Calculated properties

transition state for the gas-phase ligand-exchange reaction SiCl4 + AlI3 → SiCl3I + AlClI2, on the singlet potential energy surface; ωB97X-D3(BJ); breaking Si–Cl bond length: 2.32 Å; Mayer bond order of the breaking Si–Cl bond: 0.70; breaking Al–I bond length: 2.56 Å; Mayer bond order of the breaking Al–I bond: 0.79; incipient Si–I bond distance: 2.72 Å; Si–I Mayer bond order (forming bond): 0.70
transition-state structure for the Si(OSiH3)3(OSiCl2(CH2CH2CH3)) + HCl channel of the gas-phase SiCl3(CH2CH2CH3) + Si(OH)(OSiH3)3 reaction, singlet path; second reactant: a molecular model of a lone silanol; surface modeled: silica; ωB97X-D3(BJ); breaking Si–Cl bond length: 2.54 Å; Mayer bond order of the breaking Si–Cl bond: 0.55; breaking H–O bond length: 1.05 Å; Mayer bond order of the breaking H–O bond: 0.63; incipient Si–O bond distance: 1.75 Å; Si–O Mayer bond order (forming bond): 0.87